rocksalt MgO, Se$_\text{Mg}$ center, 1 in 27
functional: PBEsol+SOC
total magnetic moment per cell: 1.995 μ_B
largest single-site spin moment (m$_{max}$): 0.809 μ_B
largest single-atom μ$_{orb}$ (magnitude): 0.003 μ_B

TiHf$_{2}$N$_{2}$O$_{3}$ [Amm2], neutral Va$_\text{O}$ center (site 1 of 4), 48-atom cell, from the pure elements
functional: SevenNet-0 (machine-learned potential)
formation energy: 6.59 eV

Ga$_{2}$FeY$_{8}$ [C2/m], (110)-oriented surface, 14.3 Å film
functional: HSE06 hybrid DFT
density of states within about 0.2 eV of the Fermi energy: 0.757 states/eV per atom

Mn2TiS4 [C2/m], (110) surface, 9.4 Å film
functional: HSE03
density of states within about 0.2 eV of the Fermi energy: 0.231 states/eV per atom
spin polarisation of the electronic states near the Fermi level: 92.37 %
largest single-site spin moment (m$_{max}$): 4.093 μ_B

Ag$_{4}$Sr$_{2}$TeS$_{3}$ [Amm2]
functional: PET-MAD-S 1.6+D3(BJ) (machine-learned potential)
remark: doubtful: the cell and its end members may not have kept one structure
alloy formation enthalpy from the I4/mmm parent compounds SrAg$_{2}$Te$_{2}$ and SrAg$_{2}$S$_{2}$: 24.93 meV/atom

Nb2B3 [Cmcm], (001) surface, 9.3 Å film
functional: r2SCAN meta-GGA
surface energy γ: 3.11 J m⁻²

NiIr$_{2}$ScB [P4/mmm], neutral Ni$_\text{Ir}$ center, 30-atom cell, from the pure elements
functional: r2SCAN meta-GGA
formation energy: 0.54 eV

AuNaC$_{2}$ [P4/mmm], Ag$_\text{Au}$ center, 1 in 16
functional: HSE06 hybrid DFT
theoretical largest eigenvalue gap in the neighborhood of the Fermi level: 2.024 eV
theoretical energy of the lowest unoccupied state relative to the highest occupied state: 2.024 eV

Al$_{7}$InP$_{2}$As$_{6}$ [Pm], neutral As$_\text{i}$ center, 32-atom cell
functional: HSE06 hybrid DFT
theoretical largest eigenvalue gap in the neighborhood of the Fermi level: 0.577 eV
theoretical energy of the lowest unoccupied state relative to the highest occupied state: 0.000 eV

InCdCsP$_{2}$ [C2/m], (100)-oriented surface, 6.8 Å film
functional: rev-vdW-DF2
IP: 3.59 eV

PbPd$_{2}$Ce$_{2}$ [P4/mbm], (100)-oriented surface, 3.9 Å film
functional: HSE06 hybrid DFT
remark: doubtful: it includes the strain energy of another functional's geometry
surface energy γ: 1.27 J m⁻²

Al$_{3}$Zr$_{12}$Hf [P4/mmm], neutral Va$_\text{Zr}$ center (site 2 of 5), 32-atom cell
functional: DFT (PBEsol)
density of states within about 0.4 eV of the Fermi energy: 1.074 states/eV per atom

NiCo$_{2}$TiSi$_{5}$ [P3m1]
functional: rev-vdW-DF2
density of states within about 0.4 eV of the Fermi energy: 0.426 states/eV per atom

MoGeO4 [I41md]
functional: MS1
remark: doubtful: it includes the strain energy of another functional's geometry
ΔE$_{f}$: -1.77 eV atom⁻¹

Pt3Al [P4/mbm], Ga substituting for Al, 1 in 8
functional: HSE06 hybrid DFT
density of states within about 0.4 eV of the Fermi energy: 0.421 states/eV per atom

In$_{2}$Ti$_{5}$Sb [I4/mmm]
functional: HSE12s
theoretical electronic band gap: 0.00 eV